{"formula": "NaBH4", "sg": "P42/nmc", "xc": "GW (G₀W₀@PBE)", "theoretical Eg (direct) [eV]": 9.218}
{"formula": "Mo1 S3 Se5 W3", "sg": "P3m1", "case": "-3.6% (0001) biaxial strain", "xc": "HSE06@PBE", "theoretical Eg (direct) [eV]": 1.606}
{"formula": "As1 Ge2 Sb1 Te5", "sg": "P3m1", "case": "-1.5% (0001) biaxial strain", "xc": "HSE06@PBE", "theoretical Eg (direct) [eV]": 0.422}
{"formula": "ordered MoSe0.5S1.5", "case": "free-standing 2D crystal, +1.6% uniaxial strain along the shortest lattice vector", "xc": "HSE06@PBE", "theoretical Eg (direct) [eV]": 2.168}